Computed values

Task: estimate the PBE result for fcc copper (under biaxial strain of -0.8% in the (001) plane).
Answer: basal-plane ρλ 6.752 10⁻¹⁶ Ω m², (ρλ)_c 6.706 10⁻¹⁶ Ω m², strain energy 0.387 meV atom⁻¹ and average in-plane stress (tensile positive) -0.849 GPa

Task: estimate the vdW-DF-cx result for L10 titanium aluminide (under an applied pressure of 2 GPa).
Answer: basal-plane ρλ 7.997 10⁻¹⁶ Ω m² and (ρλ)_c 10.22 10⁻¹⁶ Ω m²

Q: What does r²SCAN give for hcp zinc (P6<sub>3</sub>/mmc, No. 194) (under an applied pressure of 15 GPa)?
A: The basal-plane ρλ is 11.11 10⁻¹⁶ Ω m² and the (ρλ)_c is 6.325 10⁻¹⁶ Ω m².

Q: What does PBE give for rock-salt zirconium nitride (under biaxial strain of +2.4% in the (001) plane)?
A: The basal-plane ρλ is 7.146 10⁻¹⁶ Ω m², the (ρλ)_c is 6.626 10⁻¹⁶ Ω m², the strain energy is 22.52 meV atom⁻¹ and the average in-plane stress (tensile positive) is 11.82 GPa.